Computed values

With r2SCAN+rVV10, we obtain for a 2D form of platinum nickel oxide (Pt₃NiO₈) (No. 166) (1L) a calculated band gap of 1.13 eV. With DFT-HSE06, we obtain for a (110) surface slab of MgPd₂Cu intermetallic (thickness ≈ 11 Å, Au substituted for the outermost Cu) a calculated band gap of 0.00 eV. With DFT-HSE06, we obtain for Hf₂Ni₂Sn intermetallic (No. 136) a calculated band gap of 0.00 eV. Calculations on the (1 0 0) face of barium gallium silicide (BaGa₂Si₂) (No. 63) (slab thickness = 8.5 Å) with DFT (LDA) yield a calculated band gap of 0.00 eV. With DFT-HSE06, we obtain for the (110) surface of Pd2Au3CuSn6 (C2/m) (12.3 Å film) a calculated band gap of 0.00 eV. Calculations on CoCu₅Pd₃ intermetallic (No. 44) with r2SCAN-L yield a calculated band gap of 0.00 eV. With TASK, we obtain for strontium osmium hydride (Sr₂OsH₆) (No. 225) a calculated band gap of 3.52 eV. With DFT-PBEsol, we obtain for the (1 0 0) face of CeRu₄Sn₆ intermetallic (No. 121) (slab thickness = 10.3 Å) a calculated band gap of 0.00 eV. Calculations on Re₂Mo₂S₅Te₂Se (No. 6) with DFT (LDA) yield a calculated band gap of 0.00 eV. Calculations on HfZr4C5 (I4/mmm) with r2SCAN+SOC yield a calculated band gap of 0.00 eV. With DFT-HSE06, we obtain for CaAu₂AgAl₂ intermetallic (No. 164) a calculated band gap of 0.00 eV. With PBEsol+DMFT, we obtain for the (1 0 1) face of Co₂Cu₂Al intermetallic (No. 139) (slab thickness = 8.2 Å) a calculated band gap of 0.00 eV. Calculations on strontium magnesium tin oxide (Sr₅MgSn₂O) (No. 8) with MS-PBEl (remark: doubtful: so small a gap may close between the k-points) yield a calculated band gap of 0.05 eV. With DFT-HSE06, we obtain for K3Rb2AuO2Te (P-4m2) a calculated band gap of 2.41 eV. Calculations on SrCuZn₃ intermetallic (No. 63) with DFT-HSE06 yield a calculated band gap of 0.00 eV. With PBEsol+DMFT, we obtain for the (1 0 0) face of TiMoCu intermetallic (No. 129) (slab thickness = 4.7 Å) a calculated band gap of 0.00 eV.